First-principles data

At the GGA-PBEsol level, HfTiNbN3 (P3m1) shows an electronic DOS in a window of about ±0.4 eV centered on the Fermi energy of 0.376 states/eV per atom.
At the PBE+D3(BJ) level, a nanosheet of PtSSe (bilayer, parallel stacking, Se over S) shows a calculated energy gap of 0.90 eV.
At the PET-OMAD-S (machine-learned potential) level, monoclinic Ga2PSb (Cm, #8) shows a volume of 24.0 Å^3/atom.
At the revTPSS level, rhombohedral TaMoW6 (R-3m, #166) (m/n superlattice, m = 2, n = 2) shows an electronic DOS in a window of about ±0.4 eV centered on the Fermi energy of 0.427 states/eV per atom.